{"compound": "orthorhombic sodium lithium tantalum oxide (NaLiTa₂O₆)", "space_group": "Immm", "method": "DFT-PBEsol", "formation energy [eV/atom]": -2.71}
{"compound": "tetragonal potassium manganese chromium telluride (KMnCrTe₂)", "space_group": "I4̄m2", "method": "r2SCAN+rVV10", "density [g/cm³]": 4.75, "energy above competing phases [meV/atom]": 24, "cohesive energy [eV/atom]": 3.35}
{"compound": "Ca2CdSnS4", "space_group": "Pmm2", "method": "DFT-r2SCAN", "formation energy [eV/atom]": -1.50}
{"compound": "Mn4SnTe2", "space_group": "P4/nmm", "method": "r2SCAN+rVV10", "formation energy [eV/atom]": -0.28}
{"compound": "orthorhombic scandium cobalt phosphide (ScCoP)", "space_group": "Pnma", "method": "DFT-r2SCAN", "volume [Å³/atom]": 13.7}
{"compound": "monoclinic iron chromium oxide (Fe₃Cr₃O₈)", "space_group": "C2/m", "method": "r2SCAN+U", "largest atomic moment [μB]": 3.99, "magnetisation [T]": 0.00, "lead of parallel spins over the best other order [meV per magnetic atom]": -58}
{"compound": "cubic Sr₃SbBr₃", "space_group": "Pm3̄m", "method": "diffusion Monte Carlo on cohesion (with LDA's fixed nodes, against r2SCAN+rVV10)", "correction by diffusion Monte Carlo to the cohesive energy [eV per atom]": -0.18}
{"compound": "orthorhombic TlGeBr₃", "space_group": "Pna2₁", "method": "r2SCAN+rVV10", "magnetic moment [μB/atom]": 0.00}
{"compound": "GeI3Cl", "space_group": "R3m", "method": "r2SCAN+rVV10", "volume [Å³/atom]": 42.0}
{"compound": "LaV2Ru2Cu", "space_group": "Cmcm", "method": "r2SCAN+rVV10", "volume [Å³/atom]": 16.6}
{"compound": "orthorhombic potassium manganese oxide (KMnO₂)", "space_group": "Cmcm", "method": "r2SCAN+rVV10", "formation energy [eV/atom]": -1.98}
{"compound": "hexagonal Li₆B₅C₇", "space_group": "P6̄2m", "method": "DFT-PBE", "magnetic moment [μB/atom]": 0.00}
{"compound": "cubic potassium vanadium bromide (K₄VBr₆)", "space_group": "Im3̄m", "method": "r2SCAN+U", "density [g/cm³]": 2.84, "energy above competing phases [meV/atom]": 39}
{"compound": "Sr2MnFeAs2F2", "space_group": "P42/nmc", "method": "DFT-r2SCAN", "formation energy [eV/atom]": -2.10}
{"compound": "cubic potassium manganese chromium fluoride (KMnCrF₆)", "space_group": "F4̄3m", "method": "DFT-PBE", "density [g/cm³]": 3.25, "cohesive energy [eV/atom]": 4.39, "measured": "KMnCrF6 (tetragonal): density = 3.43 g/cm³ (pycnometry)"}
{"compound": "tetragonal rubidium gold iodide (RbAuI₂)", "space_group": "I4/mcm", "method": "DFT-HSE06", "calculated least direct gap [eV]": 4.08, "density [g/cm³]": 4.90}
{"compound": "tetragonal manganese aluminum silicide (Mn₂AlSi)", "space_group": "I4/mmm", "method": "DFT-r2SCAN", "formation energy [eV/atom]": -0.31}
{"compound": "triclinic calcium nickel oxide (CaNiO₃)", "space_group": "P1̄", "method": "r2SCAN+U", "volume [Å³/atom]": 11.1}
{"compound": "orthorhombic manganese(III) oxychloride (MnOCl)", "space_group": "Pmmn", "method": "DFT-PBE", "magnetic moment [μB/atom]": 1.33}
{"compound": "CaCo2Sb2", "space_group": "P4/nmm", "method": "DFT-PBE", "magnetic moment [μB/atom]": 0.00}
{"compound": "tetragonal strontium manganese silicide (SrMn₂Si₂)", "space_group": "I4/mmm", "method": "DFT-PBE", "density [g/cm³]": 4.73, "energy above competing phases [meV/atom]": 82, "cohesive energy [eV/atom]": 4.03, "states at Fermi level [per eV per atom]": 0.45}
{"compound": "orthorhombic C₂N₂BrCl", "space_group": "Pmmn", "method": "r2SCAN+D4", "formation energy [eV/atom]": 0.42}
{"compound": "MgAl2H8", "space_group": "C2", "method": "vdW-DF-cx", "density [g/cm³]": 1.25, "energy above competing phases [meV/atom]": 76, "measured": "MgAl2H8 (P-3m1): density = 1.1 g/cm³"}
{"compound": "orthorhombic CoNiSiO₄", "space_group": "Imma", "method": "r2SCAN+U", "volume [Å³/atom]": 9.5}
{"compound": "rhombohedral tricalcium uranate (Ca₃UO₆)", "space_group": "R3̄", "method": "DFT-r2SCAN", "calculated least direct gap [eV]": 2.51}
{"compound": "monoclinic platinum gold chloride (PtAu₂Cl₄)", "space_group": "C2/m", "method": "r2SCAN+D4", "volume [Å³/atom]": 24.1}
{"compound": "A15 BiNb₃", "method": "DFT-PBE", "magnetic moment [μB/atom]": 0.00}
{"compound": "tetragonal intermetallic Nb₂NiOs₅", "space_group": "I4/mmm", "method": "DFT-r2SCAN", "density [g/cm³]": 17.13, "cohesive energy [eV/atom]": 7.36, "states at Fermi level [per eV per atom]": 0.83}
{"compound": "monoclinic iron tin fluoride (FeSn₂F₆)", "space_group": "C2", "method": "r2SCAN+U", "calculated least direct gap [eV]": 2.81}
{"compound": "orthorhombic TaLi₂SbO₆", "space_group": "Pnn2", "method": "DFT-r2SCAN", "calculated band gap [eV]": 3.89}
{"compound": "tetragonal titanium iron silicide (TiFe₅Si₄)", "space_group": "I4/mmm", "method": "DFT-r2SCAN", "volume [Å³/atom]": 10.6}
{"compound": "tetragonal cesium sodium selenide (CsNaSe)", "space_group": "P4/nmm", "method": "DFT-PBE", "shear modulus [GPa]": 9, "Young's modulus [GPa]": 23}